Task: estimate the LAK on r2SCAN geometries result for an O atom (bonded to 1 In and 2 Ga; 3.04 Å from the defect) at interstitial H (charge -1; as H on metal; nearest metals Ga at 1.6 Å, Ga at 2.1 Å, In at 2.9 Å, Ga at 3.0 Å and Ga at 3.0 Å) in amorphous In-Ga oxide (In:Ga = 1:5) (remark: such values missed their lab check; a learned potential made the glass; usually not the lowest form at this charge).
Answer: ¹⁷O C_Q 5.65 MHz

Task: estimate the HSE06 on r2SCAN geometries result for an O atom (bonded to 1 Ga and 3 Zn at 1.83 to 2.05 Å) in amorphous In-Ga-Zn-O (In:Ga:Zn = 1:1:2) (defect-free, melt-quenched sample 7) (remark: such values missed their lab check; a learned potential made the glass).
Answer: ¹⁷O C_Q -1.98 MHz

Q: What does HSE06 on r2SCAN geometries give for an O atom (bonded to 4 In at 2.09 to 2.27 Å) in amorphous In-Zn-O with In:Zn = 2:1 (defect-free, melt-quenched sample 4) (remark: such values missed their lab check; a learned potential made the glass)?
A: The ¹⁷O C_Q is -2.73 MHz.

Q: What does HSE06 on r2SCAN geometries give for an O atom (bonded to 1 In and 2 Zn at 1.92 to 2.11 Å) in amorphous In-Ga-Zn oxide (In:Ga:Zn = 5:1:6) (defect-free, quenched sample 6) (remark: such values missed their lab check; a learned potential made the glass)?
A: The ¹⁷O C_Q is 4.65 MHz.

Task: estimate the r2SCAN result for an O atom (bonded to 2 In and 1 Ga at 1.91 to 2.41 Å) in amorphous In-Ga-Zn-O (In:Ga:Zn = 2:1:3) (defect-free, melt-quenched sample 5) (remark: such values missed their lab check; a learned potential made the glass).
Answer: ¹⁷O C_Q 5.77 MHz and quadrupolar asymmetry parameter ηQ 0.28

Q: What does r2SCAN give for an O atom (bonded to 2 In and 2 Ga; 3.17 Å from the defect) at an O vacancy (charge +2; the missing O was bonded to 2 In, 1 Ga and 1 Zn; nearest metals In at 2.1 Å, Ga at 2.4 Å, In at 2.7 Å, Zn at 2.7 Å and In at 3.5 Å) in amorphous In-Ga-Zn-O (In:Ga:Zn = 2:1:1) (remark: such values missed their lab check; a learned potential made the glass)?
A: The ¹⁷O C_Q is 2.74 MHz and the quadrupolar asymmetry parameter ηQ is 0.80.

Q: What does HSE06 on r2SCAN geometries give for an O atom (bonded to 2 In and 1 Ga; 3.00 Å from the defect) at interstitial H (charge +1; as a hydroxyl; nearest metals Ga at 2.5 Å, In at 2.6 Å, In at 2.6 Å, In at 2.8 Å and Zn at 3.2 Å) in amorphous In-Ga-Zn-O (In:Ga:Zn = 2:3:1) (remark: such values missed their lab check; a learned potential made the glass; includes a lasting rearrangement of the glass)?
A: The ¹⁷O C_Q is 4.85 MHz.

Q: What does LAK on r2SCAN geometries give for an O atom (bonded to 3 Zn; 2.52 Å from the defect) at interstitial H (charge -1; as H on metal; nearest metals Ga at 1.6 Å, Zn at 1.7 Å, Zn at 2.8 Å, Ga at 3.1 Å and Zn at 3.4 Å) in amorphous Ga-Zn-O with Ga:Zn = 1:2 (remark: such values missed their lab check; a learned potential made the glass; usually not the lowest form at this charge; includes a lasting rearrangement of the glass)?
A: The ¹⁷O C_Q is 4.91 MHz.

Task: estimate the r2SCAN result for an O atom (bonded to 3 In and 1 Zn at 2.11 to 2.22 Å) in amorphous In-Ga-Zn-O (In:Ga:Zn = 3:2:1) (defect-free, melt-quenched sample 6) (remark: such values missed their lab check; a learned potential made the glass; the sign means little, as η is near 1).
Answer: ¹⁷O C_Q -3.39 MHz and quadrupolar asymmetry parameter ηQ 0.90

Task: estimate the LAK on r2SCAN geometries result for an O atom (bonded to 3 Ga and 1 Zn; 2.58 Å from the defect) at an O vacancy holding one H (charge +1; as H on metal; the missing O was bonded to 3 Ga; nearest metals Ga at 1.7 Å, Ga at 2.1 Å, Ga at 3.0 Å, Ga at 3.0 Å and Zn at 3.1 Å) in amorphous Ga-Zn-O with Ga:Zn = 2:1 (remark: such values missed their lab check; a learned potential made the glass; the sign means little, as η is near 1).
Answer: ¹⁷O C_Q -2.65 MHz

Q: What does HSE06 on r2SCAN geometries give for an O atom (bonded to 2 Ga and 1 Zn at 1.87 to 1.98 Å) in amorphous Ga-Zn-O with Ga:Zn = 5:1 (defect-free, melt-quenched sample 8) (remark: such values missed their lab check; a learned potential made the glass)?
A: The ¹⁷O C_Q is -2.95 MHz.

Task: estimate the r2SCAN result for an O atom (bonded to 3 In and 1 Zn; 1.63 Å from the defect) at an O vacancy holding two H (charge 0; as two H on metals; the missing O was bonded to 3 In; nearest metals In at 1.8 Å, In at 2.2 Å, In at 2.3 Å, In at 3.1 Å and In at 3.3 Å) in amorphous In-Zn-O with In:Zn = 5:1 (remark: such values missed their lab check; a learned potential made the glass; includes a lasting rearrangement of the glass).
Answer: ¹⁷O C_Q -2.37 MHz and quadrupolar asymmetry parameter ηQ 0.88

Task: estimate the r2SCAN result for an O atom (bonded to 2 Ga and 1 Zn; 2.85 Å from the defect) at interstitial H (charge -1; as H on metal; nearest metals Ga at 1.5 Å, Zn at 2.3 Å, Ga at 3.1 Å, Ga at 3.2 Å and Ga at 3.2 Å) in amorphous In-Ga-Zn-O (In:Ga:Zn = 1:2:1) (remark: such values missed their lab check; a learned potential made the glass; usually not the lowest form at this charge).
Answer: ¹⁷O C_Q 5.19 MHz and quadrupolar asymmetry parameter ηQ 0.47

Task: estimate the r2SCAN result for an O atom (bonded to 1 In and 2 Ga; 2.67 Å from the defect) at interstitial H (charge +1; as a hydroxyl; nearest metals In at 2.3 Å, In at 2.6 Å, In at 2.7 Å, In at 2.7 Å and Ga at 3.0 Å) in amorphous In-Ga-O with In:Ga = 2:1 (remark: such values missed their lab check; a learned potential made the glass).
Answer: ¹⁷O C_Q 5.65 MHz and quadrupolar asymmetry parameter ηQ 0.15

Task: estimate the LAK on r2SCAN geometries result for an O atom (bonded to 2 In, 1 Ga and 1 Zn; 2.52 Å from the defect) at interstitial H (charge -1; as H on metal; nearest metals Ga at 1.7 Å, In at 1.8 Å, Zn at 3.0 Å, In at 3.0 Å and Zn at 3.1 Å) in amorphous In-Ga-Zn oxide (In:Ga:Zn = 2:1:2) (remark: such values missed their lab check; a learned potential made the glass; usually not the lowest form at this charge; includes a lasting rearrangement of the glass).
Answer: ¹⁷O C_Q 1.83 MHz

Q: What does LAK on r2SCAN geometries give for an O atom (bonded to 3 Ga; 2.74 Å from the defect) at an O vacancy (charge 0; the missing O was bonded to 2 Ga and 1 Zn; nearest metals Zn at 1.3 Å, Ga at 1.5 Å, Ga at 2.9 Å, Ga at 3.2 Å and Ga at 3.3 Å) in amorphous In-Ga-Zn-O (In:Ga:Zn = 1:4:1) (remark: such values missed their lab check; a learned potential made the glass)?
A: The ¹⁷O C_Q is 4.69 MHz.

Task: estimate the r2SCAN result for an O atom (bonded to 2 In and 1 Ga; 3.94 Å from the defect) at interstitial H (charge +1; as a hydroxyl; nearest metals Ga at 2.4 Å, In at 2.6 Å, In at 2.7 Å, In at 2.9 Å and In at 3.1 Å) in amorphous In-Ga-O with In:Ga = 3:1 (remark: such values missed their lab check; a learned potential made the glass).
Answer: ¹⁷O C_Q 3.83 MHz and quadrupolar asymmetry parameter ηQ 0.12

Task: estimate the r2SCAN result for an O atom (bonded to 2 Ga and 1 Zn; 2.84 Å from the defect) at interstitial H (charge -1; as H on metal; nearest metals Zn at 1.7 Å, Zn at 1.8 Å, Ga at 3.0 Å, Ga at 3.1 Å and Ga at 3.1 Å) in amorphous Ga-Zn-O with Ga:Zn = 1:1 (remark: such values missed their lab check; a learned potential made the glass; usually not the lowest form at this charge).
Answer: ¹⁷O C_Q -5.15 MHz and quadrupolar asymmetry parameter ηQ 0.79

Task: estimate the LAK on r2SCAN geometries result for an O atom (bonded to 2 In and 1 Ga; 3.24 Å from the defect) at interstitial H (charge -1; as H on metal; nearest metals In at 1.8 Å, In at 2.0 Å, Ga at 2.7 Å, Ga at 2.9 Å and Ga at 3.0 Å) in amorphous In-Ga-O with In:Ga = 1:2 (remark: such values missed their lab check; a learned potential made the glass; usually not the lowest form at this charge; the sign means little, as η is near 1).
Answer: ¹⁷O C_Q -4.05 MHz

Q: What does r2SCAN give for an O atom (bonded to 1 In, 1 Ga and 1 Zn; 3.75 Å from the defect) at interstitial H (charge +1; as a hydroxyl; nearest metals Zn at 2.3 Å, Zn at 2.4 Å, Zn at 2.5 Å, Ga at 2.6 Å and In at 2.9 Å) in a-InGaZnO4 (cooling rate 3 K/ps) (remark: such values missed their lab check; a learned potential made the glass; includes a lasting rearrangement of the glass)?
A: The ¹⁷O C_Q is 5.24 MHz and the quadrupolar asymmetry parameter ηQ is 0.09.

Q: What does LAK on r2SCAN geometries give for an O atom (bonded to 1 In and 2 Zn; 3.12 Å from the defect) at an O vacancy holding one H (charge +1; as H on metal; the missing O was bonded to 1 In and 3 Zn; nearest metals In at 2.0 Å, Zn at 2.1 Å, Zn at 2.3 Å, Zn at 3.1 Å and Zn at 3.2 Å) in amorphous In-Zn-O with In:Zn = 1:5 (remark: such values missed their lab check; a learned potential made the glass)?
A: The ¹⁷O C_Q is 3.76 MHz.

Q: What does r2SCAN give for an O atom (bonded to 4 In; 2.62 Å from the defect) at an O vacancy holding one H (charge +1; as H on metal; the missing O was bonded to 4 In; nearest metals In at 2.3 Å, In at 2.4 Å, In at 2.5 Å, In at 2.5 Å and In at 3.0 Å) in a-In2O3 (remark: such values missed their lab check; a learned potential made the glass)?
A: The ¹⁷O C_Q is 2.41 MHz and the quadrupolar asymmetry parameter ηQ is 0.24.

Q: What does HSE06 on r2SCAN geometries give for an O atom (bonded to 2 In, 1 Ga and 1 Zn; 3.29 Å from the defect) at interstitial H (charge -1; as a hydroxyl; nearest metals In at 2.5 Å, In at 2.7 Å, In at 2.8 Å, Ga at 2.8 Å and Ga at 2.9 Å) in amorphous In-Ga-Zn oxide (In:Ga:Zn = 10:1:1) (remark: such values missed their lab check; a learned potential made the glass; it may ionize in a larger cell; metals trap two of the electrons, and in HSE06 such forms are almost never as stable as charge +1)?
A: The ¹⁷O C_Q is -3.48 MHz.

Q: What does r2SCAN give for an O atom (bonded to 3 In at 2.04 to 2.10 Å) in amorphous In-Ga-O with In:Ga = 1:1 (defect-free, melt-quenched sample 6) (remark: such values missed their lab check; a learned potential made the glass)?
A: The ¹⁷O C_Q is 5.08 MHz and the quadrupolar asymmetry parameter ηQ is 0.39.

Q: What does r2SCAN give for an O atom (bonded to 3 Ga; 3.89 Å from the defect) at interstitial H (charge +1; as a hydroxyl; nearest metals Ga at 2.4 Å, Ga at 2.5 Å, Ga at 2.8 Å, Ga at 3.0 Å and Ga at 3.1 Å) in amorphous Ga2O3 (remark: such values missed their lab check; a learned potential made the glass; includes a lasting rearrangement of the glass)?
A: The ¹⁷O C_Q is 6.02 MHz and the quadrupolar asymmetry parameter ηQ is 0.28.

Task: estimate the LAK on r2SCAN geometries result for an O atom (bonded to 3 In and 1 Zn; 3.05 Å from the defect) at an O vacancy (charge 0; the missing O was bonded to 2 In and 2 Zn; nearest metals Zn at 1.7 Å, In at 1.8 Å, In at 2.1 Å, Zn at 2.3 Å and Zn at 3.0 Å) in amorphous In-Zn-O with In:Zn = 1:1 (remark: such values missed their lab check; a learned potential made the glass).
Answer: ¹⁷O C_Q -3.13 MHz

Task: estimate the LAK on r2SCAN geometries result for an O atom (bonded to 3 In and 1 Zn; 3.78 Å from the defect) at an O vacancy holding one H (charge -1; as H on metal; the missing O was bonded to 3 In and 1 Zn; nearest metals In at 2.2 Å, In at 2.2 Å, Zn at 2.3 Å, In at 2.3 Å and In at 3.1 Å) in amorphous In-Zn-O with In:Zn = 1:2 (remark: such values missed their lab check; a learned potential made the glass; it may ionize in a larger cell; metals trap two of the electrons, and in HSE06 such forms are almost never as stable as charge +1).
Answer: ¹⁷O C_Q 3.18 MHz

Task: estimate the HSE06 on r2SCAN geometries result for an O atom (bonded to 1 Ga and 3 Zn; 3.02 Å from the defect) at interstitial H (charge -1; as a hydroxyl; nearest metals Zn at 2.4 Å, Zn at 2.4 Å, Zn at 2.5 Å, Ga at 2.6 Å and Zn at 2.8 Å) in amorphous Ga-Zn-O with Ga:Zn = 1:5 (remark: such values missed their lab check; a learned potential made the glass; metals trap two of the electrons, and in HSE06 such forms are almost never as stable as charge +1).
Answer: ¹⁷O C_Q 5.03 MHz

Q: What does LAK on r2SCAN geometries give for an O atom (bonded to 1 Ga and 3 Zn; 3.18 Å from the defect) at an O vacancy (charge 0; the missing O was bonded to 2 In and 2 Zn; nearest metals Zn at 1.6 Å, Zn at 1.7 Å, In at 2.0 Å, In at 2.3 Å and Ga at 3.3 Å) in amorphous In-Ga-Zn-O (In:Ga:Zn = 5:1:3) (remark: such values missed their lab check; a learned potential made the glass; the structure isn't a minimum in HSE06)?
A: The ¹⁷O C_Q is 2.77 MHz.